Crystal	Space group	System	Method	Remark	Result
3C-SiC	F-43m, cubic	substitutional Fe impurity at the Si site (FeSi), total spin moment of 3 μB in the +1 charge state and 4 μB in the 0 charge state	HISS	such values missed their lab check	emission width at 0 K (electron capture at charge +1) 0.38 eV
wurtzite GaN	-	complex formed by a substitutional B impurity at the Ga site and a substitutional P impurity at the N site (BGa–PN), charge 0, Cs symmetry, local vibrational mode: the 4th highest of 7, mostly of atoms other than the defect's B, in a phonon gap	r²SCAN	its lab check passed, but had no case like this	harmonic wavenumber 469 cm-1; harmonic wavenumber (¹⁰B in place of ¹¹B at the defect's B) 471 cm-1
glassy Al2SiO5	-	reaction Si-O + H2 → Si-H + H-O of one molecule with one Si-O bond, at one 1.57 Å bond chosen for a low-energy saddle point, where the Si under attack has 4 O neighbours and the leaving O has 1 Si and 1 Al, its other bond lying at 121° to this one	PBE0-D3(BJ) on r2SCAN+rVV10 geometries	barely checked against measurements; a learned potential made the glass; other bonds change too; probably about 0.2 eV too low, to judge by coupled cluster on molecules; the search is unsure in glasses with a metal; the attacked bond doesn't fully break	transition-state energy (relative to the free gas and the empty glass) 1.58 eV; activation barrier (from the molecule's lowest state beside the bond) 1.51 eV
CH2OH adsorbed on Ru(0001) precovered with 3.1 Me-amd per nm²	-	1.59 nm² cell, Me-amd: N,N'-dimethylacetamidinate	RPBE//rev-vdW-DF2	the same calculation in rev-vdW-DF2 missed its lab check on clean surfaces; the clean surface's cell may differ in width	change in adsorption energy from the clean surface (positive if weaker) 1.01 eV
bulk ZnTe (F-43m) in which P substitutes for 6.25% of the Te (N_P = 1.1×10²¹ cm⁻³)	-	periodic impurity array (q = 0), undoped r2SCAN+rVV10 latt. params., w/o SOC	TASK on r2SCAN geometries	not checked against measurements	Fermi level below the valence band edge (undoped host with as many holes in rigid bands) 0.258 eV; density of states at the Fermi level (undoped host with as many holes in rigid bands) 6.8e+21 per eV per cm³
a-SiO2 with F coverage of 4.1 nm⁻²	-	C atom (bonded to 3 H and O) of intact adsorbed Hf(MeCp)2Me(OMe), adsorbate coverage of 0.69 per nm²	HSE06 ΔSCF on r2SCAN+rVV10 geometries	not checked against measurements; one small patch, and a learned potential made the glass; the surface is metastable, as it has a lower form; partly dissociated, with a bond stretched by over 18%	core-level C 1s binding-energy shift (relative to C bonded to 3 H and O in gaseous Hf(MeCp)2Me(OMe)) 0.56 eV
cluster of 3 palladium atoms on hydroxylated monoclinic HfO2(-111) with terminal and bridging OH densities of 2.3 and 2.3 per nm²	-	unreacted with the surface	PBEsol	the same calculation in r2SCAN+rVV10 missed its lab check	energy of the heaped or upright form less the flat-lying form -0.05 eV
In-Ga-Zn oxide (amorphous, 1:3:6 metal atomic ratio)	-	O atom (bonded to 1 Ga and 3 Zn; 3.25 Å from the defect) at interstitial H (charge -1; as a hydroxyl; nearest metals Ga at 2.5 Å, Zn at 2.7 Å, Ga at 2.8 Å, Zn at 2.9 Å and In at 2.9 Å)	r²SCAN	such values missed their lab check; a learned potential made the glass; metals trap two of the electrons, and in HSE06 such forms are almost never as stable as charge +1; includes a lasting rearrangement of the glass	quadrupole coupling C_Q of ¹⁷O -2.88 MHz; field-gradient asymmetry η 0.28
wurtzite AlN	-	complex formed by a substitutional Be impurity at the Al site and a substitutional Ge impurity at the Al site (BeAl–GeAl), charge -1, spin 1/2, about Cs symmetry, nucleus: Al with 4 N at 1.89 to 1.90 Å, 5.19 Å from the atom with the most spin, mean of 2 alike	r2SCAN on HSE06 geometries	this charge is never the stable one; rough, as it's sensitive to the k-mesh; the isotropic part lacks core polarization	isotropic ²⁷Al hyperfine coupling a 20.7 MHz; axial ²⁷Al hyperfine coupling b (A∥ = a + 2b) 0.49 MHz
Ga/Gd co-substituted AlN in the layered hexagonal phase, kept flat, with cation-site fractions of 16.7% and 16.7%, respectively	-	fully relaxed, single Al32Ga8Gd8N48 SQS	LDA	not checked against measurements	energy relative to the wurtzite phase 249.8 meV per formula unit
nitrided SiO2 on the polar faces of 4H-SiC	-	C atom (bonded to 2 H at 1.08 to 1.10 Å and 2 Si at 1.96 to 1.99 Å; bonded to the added H; 0.7 Å into the amorphous SiO2 from the interface at the Si face (0001) of 4H-SiC) at interstitial H (charge +1; 1.1 Å into the amorphous SiO2 from the interface at the Si face (0001) of 4H-SiC) in a stack	HSE06 ΔSCF	atoms' shifts narrowly missed their lab check; one small model of the interface; includes this model's interface dipole	core-level C 1s binding-energy shift (relative to the mean line inside the 4H-SiC without the defect) 0.95 eV
amorphous phase of InGaZnO4 (270 K/ps quench)	-	O atom (of a hydroxyl; neighbours Ga at 1.85 Å (which has 4 O), Zn at 2.00 Å (4 O); H at 0.974 Å; 0.97 Å from the defect) at interstitial H (charge +1; as a hydroxyl; nearest metals Ga at 2.4 Å, Zn at 2.5 Å, Ga at 3.2 Å, Ga at 3.3 Å and In at 3.4 Å), smeared by 1 eV, energy axis anchored to the peak position measured for ZnO	LAK with a full core hole on r2SCAN geometries	not checked against measurements; a learned potential made the glass	peak cross-section of the O K-edge absorption (1st of 2 peaks) 1.82 Mb; peak cross-section of the O K-edge absorption (2nd of 2 peaks) 0.47 Mb
ordered Hf0.5Zr0.5O2	Pc, monoclinic	substitutional Si impurity at the Hf site (SiHf), μ_tot(q = 0) = 0 μB, μ_tot(q = -1) = 1 μB, q = 0 in a metastable atomic configuration	DD-r2SCAN	from an extrapolated curve; such barriers missed their lab check, and real ones can be far lower	classical capture barrier from the configuration-coordinate curves (electron capture at charge 0) 0.13 eV; Marcus capture barrier (electron capture at charge 0) 0.09 eV
cubic Dy2O3	-	Ni on Dy's site, on the 8a site with 6 O neighbours at a mean 2.28 Å	r²SCAN	this charge state isn't settled	Bader charge of the Ni atom (defect charge +3) 1.53 e
first transition state of Si-O bond breaking in the wet etching of SiO2 by aqueous HF2⁻ (cluster model Si(OSiH3)F2-OSiH3)	-	2 further explicit waters, etchant at 1 mol/L, associative path; at this point: Si-F forms	B3LYP-D4/C-PCM	-	Si-O distance (bond to the leaving group) 1.613 Å; magnitude of the imaginary frequency 150 cm-1; Si-F distance (forming bond) 2.239 Å; angle between the forming bond and the bond to the leaving group 82 degrees
Sb impurity at the coincidence interface of (110)-oriented Mo and (0001)-oriented Ru	-	area per solute 1.05 nm², surface cell ratio 15:16, relative rotation 24.7°, residual Ru strain 3% / 0.9%	PBEsol	the same calculation in r2SCAN missed its lab check; an idealized interface, with no sites tried inside the Ru	Rice-Wang change in the work of separation per solute atom (negative if embrittling) (solute on the Ru fracture surface) -1.96 eV
loss of one H atom from adsorbed Rh(CH2CHCH2)3 to the Rh(111) surface, leaving Rh(CH2CHCH2)2(CH2CHCH)* and H*, at a hydrogen precoverage of 5.1 atoms per nm²	-	periodic surface cell of 1.57 square nanometres	RPBE//rev-vdW-DF2	the barrier may be far too high, as the path may not begin at the reactant's lowest pose; the barrier may be too low, as DFT didn't follow the whole path; any barrier to entering the layer is left out	energy of the transition state relative to the gas-phase reactant 0.92 eV
elementary step cyclo[C(CO)CHCHCHCH]* + O* -> cyclo[C(CO)CCHCHCH]* + OH* on the Pt(111) surface	-	-	harmonic transition-state theory on optB88-vdW//rev-vdW-DF2	the same calculation in rev-vdW-DF2 missed its lab check on barriers	log10 of the forward rate constant in s⁻¹ (200 °C, per site at unit coverages) -1.3; log10 of the forward rate constant in s⁻¹ (300 °C, per site at unit coverages) 1.4; log10 of the forward rate constant in s⁻¹ (400 °C, per site at unit coverages) 3.2; log10 of the backward rate constant in s⁻¹ (300 °C, per site at unit coverages) 5.7
HfSiO4	I4_1/amd, tetragonal	complex formed by a substitutional F impurity at the O site and H at an interstitial site (F_O–H_i), charge +1, spin 1/2, about C1 symmetry, nucleus: O with 1 Si at 1.60 Å and 2 Hf at 2.20 to 2.24 Å, 2.61 Å from the atom with the most spin	HSE06	this charge is never the stable one	isotropic ¹⁷O hyperfine coupling a -8.01 MHz; axial ¹⁷O hyperfine coupling b (A∥ = a + 2b) -3.82 MHz; quadrupole coupling eQVzz/h of ¹⁷O 3.42 MHz; field-gradient asymmetry η 0.89; net spin on the atom (in its Voronoi cell) 0.020 electrons; net s spin on the atom (in its PAW sphere) 0.001 electrons
Ni(Me-amd)2 adsorbed on Al-terminated NiAl(100)	-	Me-amd: N,N'-dimethylacetamidinate	rev-vdW-DF2	some starts fell apart, so it may be short-lived	shortest bond from adsorbate Ni to surface Al 2.36 Å; shortest bond from adsorbate Ni to surface Ni 2.75 Å; shortest bond from adsorbate N to surface Al 1.94 Å; shortest bond from adsorbate C to surface Al 2.14 Å; longest Ni-N bond length within the adsorbate 2.03 Å; longest C-N bond length within the adsorbate 1.52 Å
amorphous In-Ga-Zn oxide (In:Ga:Zn = 1:1:4)	-	Zn atom (bonded to 4 O at 1.95 to 2.07 Å), defect-free, quenched sample 6	HSE06 on r2SCAN geometries	such values missed their lab check; a learned potential made the glass; the sign means little, as η is near 1	quadrupole coupling C_Q of ⁶⁷Zn 13.0 MHz
CH3CHOH adsorbed on the Ir(111) surface precovered with 2.9 × 10^14 PF3/cm²	-	periodic surface cell of 1.03 square nanometres	optB88-vdW//rev-vdW-DF2	the same calculation in rev-vdW-DF2 missed its lab check on clean surfaces	formation energy (against CH4(g), H2O(g) and H2(g)) 0.96 eV; change in adsorption energy from the clean surface (positive if weaker) -0.15 eV
cleavage of Si3H8* into SiH3SiH2SiH2* + H* on a CoSi2(111) slab terminated by Si and pre-covered by 3.4 acac per nm²	-	1.49 nm² cell, acac: acetylacetonate	rev-vdW-DF2	this method missed its lab check on clean surfaces' barriers; the layer has a lower arrangement that the search missed	activation barrier from the adsorbed reactant 1.38 eV; energy of the transition state relative to the gas-phase reactant 1.03 eV
amorphous indium gallium oxide with an atomic In:Ga ratio of 2:1	-	O atom (bonded to 1 In and 2 Ga at 1.83 to 2.31 Å), pristine structure from quench run 4	r²SCAN	such values missed their lab check; a learned potential made the glass	quadrupole coupling C_Q of ¹⁷O 5.15 MHz; field-gradient asymmetry η 0.51
amorphous indium gallium oxide with an atomic In:Ga ratio of 1:5	-	O atom (neighbours Ga at 1.78 Å (which has 5 O), Ga at 1.78 Å (4 O); 3.88 Å from the defect) at an O vacancy (charge 0; the missing O was bonded to 2 In and 2 Ga; nearest metals Ga at 1.0 Å, Ga at 2.2 Å, In at 2.2 Å, In at 2.8 Å and Ga at 3.2 Å)	LAK ΔSCF on r2SCAN geometries	not checked against measurements; a learned potential made the glass	core-level O 1s binding-energy shift (relative to its element's mean in the defect-free film) -0.76 eV
monoclinic Ga2O3	-	substitutional Gd impurity at the Ga site (GdGa), Ga(oct) site, charge state 0, [defect] = 1 × 10²⁰ cm⁻³	PBEsol (partly with r2SCAN force constants) + T-matrix and Boltzmann transport	the same calculation in r2SCAN missed its lab check; the longest shear waves are probably too slow	mean phonon-defect scattering rate (1 THz) 1.3 ns⁻¹
Cr at the Σ17 (530)[001] symmetrical tilt grain boundary in body-centred cubic Mo	-	Γ = 1/0.87 atoms/nm²	PBEsol	only its sign in r2SCAN was checked against measurements	Rice-Wang change in the work of separation per solute atom (negative if embrittling) (solute left where the cleavage finds it) 0.56 eV
Ta4N5	I4/m, tetragonal	substitutional Be impurity at the N site (BeN), most stable of the symmetry-inequivalent sites	optB86b-vdW on r2SCAN geometries	not checked against measurements	solution energy (against bulk Be and N2) 3.21 eV
β-Si3N4	-	substitutional Cd impurity at the Si site (CdSi), charge -1, spin 1/2, about Cs symmetry, nucleus: Si with 4 N at 1.73 to 1.74 Å, 3.3 Å from the atom with the most spin, mean of 2 alike	r2SCAN on HSE06 geometries	the isotropic part lacks core polarization	isotropic ²⁹Si hyperfine coupling a 3.09 MHz; axial ²⁹Si hyperfine coupling b (A∥ = a + 2b) -0.46 MHz
gaseous propane (C3H8)	-	C atom (bonded to 3 H and C; one of 2 alike), isolated molecule	all-electron r2SCAN ΔSCF on r2SCAN+rVV10 geometries	-	core-level C 1s binding-energy shift (relative to C bonded to 4 H in gaseous CH4) -0.31 eV
Al2O3 film on the Al0.25Ga0.75N(0001) substrate	-	O atom (bonded to 2 Al at 1.82 to 1.86 Å and 1 Ga at 2.06 Å; 2.8 Å from the defect's centre; 0.8 Å into the amorphous Al2O3 from the interface at the Ga face (0001) of Al0.25Ga0.75N) at an N vacancy with added F (charge 0; 0.6 Å into the Al0.25Ga0.75N from the interface at the Ga face (0001) of Al0.25Ga0.75N) in a stack	r2SCAN ΔSCF on HSE06 geometries	atoms' shifts narrowly missed their lab check; one small model of the interface; the glass has partly ordered	core-level O 1s binding-energy shift (relative to the same atom without the defect) -0.38 eV
bare Si(100) slab with p(2×2) dimer buckling	-	C atom (in C8H21N2Si; bonded to N and 3 C; C-N 1.48 Å, C-C 1.53 Å) of reacted SiH2(NHtBu)2 (split into C8H21N2Si (on Si) and H (on Si)), adsorbate coverage of 0.42 per nm²	PBEsol ΔSCF on r2SCAN+rVV10 geometries	its lab check passed, but had no case like this; other products may be lower	core-level C 1s binding energy (from the vacuum level of the adsorbate-free surface, calibrated to one measured line) 291.58 eV